DFT results

Formula & System & Method & Remark & Result \\
\hline
amorphous ternary oxide containing indium and gallium in a mole ratio of 1 to 1 & O atom (bonded to 3 In and 1 Ga; 3.22 Å from the defect) at an O vacancy (charge +2; the missing O was bonded to 3 In and 1 Ga; nearest metals In at 2.1 Å, Ga at 2.2 Å, In at 2.3 Å, In at 2.6 Å and Ga at 3.4 Å) & LAK on r2SCAN geometries & such values missed their lab check; a learned potential made the glass & electric quadrupole coupling constant C_Q of the O-17 nucleus 3.91 MHz \\
amorphous ternary oxide containing indium and gallium in a mole ratio of 1 to 2 & O atom (bonded to 3 Ga; 2.83 Å from the defect) at an O vacancy holding two H (charge +2; as one H on metal and a hydroxyl; the missing O was bonded to 3 Ga; nearest metals Ga at 2.0 Å, Ga at 2.1 Å, Ga at 2.3 Å, Ga at 2.8 Å and Ga at 3.1 Å) & r2SCAN meta-GGA & such values missed their lab check; a learned potential made the glass & electric quadrupole coupling constant C_Q of the O-17 nucleus 5.61 MHz; quadrupole asymmetry parameter η 0.26 \\
amorphous Ga-Zn oxide (Ga:Zn = 5:1) & O atom (bonded to 2 Ga and 1 Zn; 2.88 Å from the defect) at an O vacancy with two H 2.7 and 4.2 Å away (charge +2; as one H on metal and a hydroxyl; the missing O was bonded to 3 Ga; the metals nearest to the vacant site are Ga at 2.0 Å, Ga at 2.1 Å, Ga at 2.4 Å, Ga at 2.8 Å and Ga at 3.4 Å) & HSE06 on r2SCAN geometries & such values missed their lab check; a learned potential made the glass; the sign means little, as η is near 1 & electric quadrupole coupling constant C_Q of the O-17 nucleus -4.72 MHz \\
amorphous ternary oxide containing indium and gallium in a mole ratio of 3 to 1 & O atom (bonded to 4 In; 3.46 Å from the defect) at an O vacancy (charge +2; the missing O was bonded to 2 In and 2 Ga; nearest metals Ga at 2.0 Å, Ga at 2.1 Å, In at 2.6 Å, In at 2.7 Å and In at 3.6 Å) & LAK on r2SCAN geometries & such values missed their lab check; a learned potential made the glass & electric quadrupole coupling constant C_Q of the O-17 nucleus -1.54 MHz \\
amorphous In-Ga-Zn-O (In:Ga:Zn = 1:4:1) & O atom (bonded to 3 Ga; 2.91 Å from the defect) at an O vacancy holding one H (charge +1; as H on metal; the missing O was bonded to 2 Ga and 1 Zn; nearest metals Zn at 1.6 Å, Ga at 1.7 Å, Ga at 3.1 Å, Ga at 3.1 Å and Ga at 3.3 Å) & HSE06 on r2SCAN geometries & such values missed their lab check; a learned potential made the glass & electric quadrupole coupling constant C_Q of the O-17 nucleus 5.69 MHz \\
amorphous ternary oxide containing indium and zinc in a mole ratio of 5 to 1 & O atom (bonded to 3 In; to 4 In without the defect; 2.33 Å from the defect) at an O vacancy (charge +2; the missing O was bonded to 4 In; nearest metals In at 2.2 Å, In at 2.2 Å, In at 2.4 Å, In at 2.4 Å and In at 3.0 Å) & LAK on r2SCAN geometries & such values missed their lab check; a learned potential made the glass & electric quadrupole coupling constant C_Q of the O-17 nucleus 2.74 MHz \\
amorphous ternary oxide containing indium and zinc in a mole ratio of 1 to 2 & O atom (bonded to 2 In and 2 Zn; 2.84 Å from the defect) at an O vacancy holding one H (charge -1; as H on metal; the missing O was bonded to 2 In and 2 Zn; nearest metals Zn at 1.9 Å, In at 2.1 Å, Zn at 2.4 Å, In at 2.5 Å and Zn at 2.9 Å) & LAK on r2SCAN geometries & such values missed their lab check; a learned potential made the glass; it may ionize in a larger cell; metals trap two of the electrons, and in HSE06 such forms are almost never as stable as charge +1; includes a lasting rearrangement of the glass & electric quadrupole coupling constant C_Q of the O-17 nucleus -2.01 MHz \\
amorphous InGaZnO4 (cooled at 3 K/ps) & O atom (bonded to 1 In, 2 Ga and 1 Zn; 3.14 Å from the defect) at an O vacancy (charge +2; the missing O was bonded to 1 In and 1 Ga; nearest metals In at 2.3 Å, Zn at 2.9 Å, Ga at 3.1 Å, In at 3.2 Å and In at 3.3 Å) & r2SCAN meta-GGA & such values missed their lab check; a learned potential made the glass; includes a lasting rearrangement of the glass & electric quadrupole coupling constant C_Q of the O-17 nucleus 2.94 MHz; quadrupole asymmetry parameter η 0.35 \\
amorphous In-Ga-Zn-O (In:Ga:Zn = 1:3:6) & O atom (bonded to 2 Ga and 1 Zn at 1.82 to 1.97 Å), defect-free quenched configuration #6 & LAK on r2SCAN geometries & such values missed their lab check; a learned potential made the glass & electric quadrupole coupling constant C_Q of the O-17 nucleus 3.97 MHz \\
amorphous ternary oxide containing indium and zinc in a mole ratio of 2 to 1 & O atom (bonded to 3 In; 2.56 Å from the defect) at an O vacancy holding one H (charge +1; as H on metal; the missing O was bonded to 4 In and 1 Zn; nearest metals Zn at 2.1 Å, In at 2.3 Å, In at 2.3 Å, In at 2.5 Å and In at 2.7 Å) & HSE06 on r2SCAN geometries & such values missed their lab check; a learned potential made the glass & electric quadrupole coupling constant C_Q of the O-17 nucleus 5.71 MHz \\
amorphous In-Ga-Zn oxide (In:Ga:Zn = 3:1:1) & O atom (bonded to 3 In and 1 Ga; 3.68 Å from the defect) at an O vacancy holding one H (charge -1; as H on metal; the missing O was bonded to 2 In and 2 Zn; nearest metals Zn at 1.7 Å, In at 1.9 Å, Zn at 2.2 Å, In at 2.4 Å and Zn at 3.3 Å) & HSE06 on r2SCAN geometries & such values missed their lab check; a learned potential made the glass; it may ionize in a larger cell; metals trap two of the electrons, and in HSE06 such forms are almost never as stable as charge +1 & electric quadrupole coupling constant C_Q of the O-17 nucleus -3.84 MHz \\
amorphous ternary oxide containing indium and gallium in a mole ratio of 1 to 5 & O atom (bonded to 3 Ga; 2.65 Å from the defect) at interstitial H (charge -1; as H on metal; nearest metals Ga at 1.5 Å, Ga at 3.0 Å, Ga at 3.0 Å, Ga at 3.2 Å and Ga at 3.3 Å) & HSE06 on r2SCAN geometries & such values missed their lab check; a learned potential made the glass; usually not the lowest form at this charge & electric quadrupole coupling constant C_Q of the O-17 nucleus 5.70 MHz \\
amorphous ternary oxide containing indium and gallium in a mole ratio of 2 to 1 & O atom (bonded to 3 In; 3.96 Å from the defect) at an O vacancy (charge 0; the missing O was bonded to 1 In and 2 Ga; nearest metals Ga at 1.7 Å, Ga at 2.0 Å, In at 2.4 Å, In at 2.9 Å and Ga at 3.7 Å) & HSE06 on r2SCAN geometries & such values missed their lab check; a learned potential made the glass; it may ionize in a larger cell & electric quadrupole coupling constant C_Q of the O-17 nucleus 4.03 MHz \\
amorphous ternary oxide containing gallium and zinc in a mole ratio of 2 to 1 & O atom (neighbours Ga at 1.77 Å (which has 4 O), Ga at 1.85 Å (3 O), Zn at 2.20 Å (5 O); 3.14 Å from the defect) at an O vacancy (charge 0; the missing O was bonded to 2 Ga and 2 Zn; nearest metals Ga at 1.6 Å, Ga at 1.8 Å, Zn at 2.5 Å, Zn at 2.6 Å and Zn at 2.8 Å) & LAK on r2SCAN geometries & such values missed their lab check; a learned potential made the glass & electric quadrupole coupling constant C_Q of the O-17 nucleus -5.41 MHz; quadrupole asymmetry parameter η 0.36 \\
amorphous In-Ga-Zn-O (In:Ga:Zn = 3:2:1) & O atom (bonded to 3 In and 1 Zn; to 4 In and 1 Zn without the defect; 3.11 Å from the defect) at an O vacancy holding two H (charge +2; as one H on metal and a hydroxyl; the missing O was bonded to 2 In, 1 Ga and 1 Zn; nearest metals Zn at 1.8 Å, Ga at 1.9 Å, In at 2.8 Å, In at 2.8 Å and In at 3.2 Å) & r2SCAN meta-GGA & such values missed their lab check; a learned potential made the glass & electric quadrupole coupling constant C_Q of the O-17 nucleus -1.90 MHz; quadrupole asymmetry parameter η 0.38 \\
amorphous In-Ga-Zn-O (In:Ga:Zn = 2:1:3) & O atom (bonded to 2 In, 1 Ga and 1 Zn; 3.98 Å from the defect) at interstitial H (charge -1; as a hydroxyl; nearest metals Zn at 2.2 Å, In at 2.4 Å, In at 2.6 Å, Zn at 2.7 Å and Zn at 2.8 Å) & LAK on r2SCAN geometries & such values missed their lab check; a learned potential made the glass; it may ionize in a larger cell; metals trap two of the electrons, and in HSE06 such forms are almost never as stable as charge +1 & electric quadrupole coupling constant C_Q of the O-17 nucleus 3.16 MHz \\